Task: estimate the HSE06+D3 result for Zr3SSe5 in P31m.
Answer: cell length a 6.499 Å, lattice parameter c 6.278 Å, crystallographic density D_x 5.066 g/cc, average distance from each atom to its closest neighbor 2.624 Å and Zr–neighbour distance averaged over the 6 closest atoms 2.661 Å

Q: What does BEEF-vdW give for AuInNi in F-43m (on the lattice of AuAgIn)?
A: The softest optical mode frequency at q = 0 (negative if unstable) is 33.38 cm^-1.

Task: estimate the DFT (PBEsol) result for CoNiRuSc3 in I4/mmm.
Answer: bulk elastic modulus 136 GPa

Q: What does GW (G0W0 from HSE06) give for Ba2Cl2MgSe2 in I4/mmm?
A: The calculated band gap E_g is 3.70 eV.

Q: What does hybrid DFT (HSE06) give for CdCu2S2SiTe2 in C2 (-2% uniaxial strain along [001])?
A: The calculated smallest direct gap is 1.713 eV, the E_strain is 1.371 meV atom⁻¹ and the applied uniaxial stress (σ > 0 for tension) is -0.912 GPa.

Q: What does DFT (r2SCAN) give for TaSnSi2CGe3 in Cm?
A: The V/N is 20.9 Å³ per atom.

Q: What does hybrid DFT (HSE06) give for BaNiO3 in Pm-3m (remark: doubtful)?
A: The magnetization M is 0.00 μB per atom.

Task: estimate the DFT-LDA result for GePSb3SiZn2 in P1.
Answer: V/N 24.8 Å³ per atom

Q: What does PET-OMat-S (machine-learned potential) give for BiSbSc2Zr2 in I4mm?
A: The bulk elastic modulus is 79 GPa.

Q: What does hybrid DFT (HSE06) give for Ge3C in R3m (remark: doubtful: it includes the strain energy of another functional's geometry)?
A: The E_form is 0.60 eV per atom.

Task: estimate the DFT (r2SCAN) result for stannite Cu2GeHgS4 (+2.25% shear strain between [001] and [110]).
Answer: E_strain 1.214 meV atom⁻¹ and τ_shear 0.866 GPa

In experiments on unstrained CSi (3C, F-43m), the smallest direct gap is 6.0 eV (298 K).
Q: What does hybrid DFT (HSE06) give for 27R-CSi (+2% uniaxial strain along [0001], other dimensions held)?
A: The calculated smallest direct gap is 4.219 eV.